| Crystal | Space group | System | Functional | Remark | Result |
|---|---|---|---|---|---|
| trigonal H$_{2}$CoO$_{2}$ | P-3m1 | atomically thin sheet, 1 layer | r²SCAN+rVV10 | - | near-E$_{F}$ spin polarization -100 %; maximum atom-resolved spin moment 2.708 μ_B |
| Fe4AsP | P4mm | Sn substituting for As, 1 in 4 | GGA-PBE | not the ground state; doubtful: the average over energy may be far from the value at the Fermi level itself, and can even change the other way | near-E$_{F}$ spin polarization -58.01 % |
| rutile chromium(IV) oxide | P4$_{2}$/mnm | Cr-site Sc, 1 in 8 | GGA-PBEsol | doubtful: the average over energy may be far from the value at the Fermi level itself, and can even change the other way | near-E$_{F}$ spin polarization 95.91 % |
| Fe4Co | C2/m | (100) surface, 11.4 Å film | GGA-PBEsol | - | near-E$_{F}$ spin polarization -18.42 %; maximum atom-resolved spin moment 2.777 μ_B |
| PtSeTe | P3m1 | Cr substituting for Pt, 1 in 9 | rev-vdW-DF2 | - | near-E$_{F}$ spin polarization 4.35 %; total spin magnetic moment of the cell 2.716 μ_B; maximum atom-resolved spin moment 2.712 μ_B |
| cubic cobalt metal (Co) | Fm-3m | neutral native Co interstitial, 27-atom cell | GGA-PBEsol | - | near-E$_{F}$ spin polarization -40.71 %; maximum atom-resolved spin moment 1.643 μ_B |
| L12 Ni$_{3}$Fe | - | (111) facet, 8.2 Å film | WC | doubtful | near-E$_{F}$ spin polarization -65.70 % |
| hexagonal AlCu | P6$_{3}$/mmc | Cu-site Mn, 1 in 18 | GGA-PBEsol | - | near-E$_{F}$ spin polarization -13.67 %; total spin magnetic moment of the cell 1.76 μ_B; maximum atom-resolved spin moment 2.054 μ_B |